{"formula": "amorphous SiO2 with 4.1 OH per 100 Å² of surface", "case": "bis(cyclopentadienyl)dimethylhafnium adsorbed on a full inhibitor layer of trimethoxy(propyl)silane (bound by Si(nPr)(OMe)3 + H* → SiC5H13O2* + CH4O; 2.8 per nm²), less one molecule per cell,, cell footprint 1.45 nm², gas pressure set to 10 Pa", "xc": "transition-state theory on HSE06-D3(BJ)//r²SCAN+rVV10", "remark": "not checked against measurements; one patch of a glass that a learned potential made; the slab has a lower form; with estimated vibrations", "log10 of the equilibrium fractional coverage by the intact molecule, ignoring reactions (250 °C)": -6.7}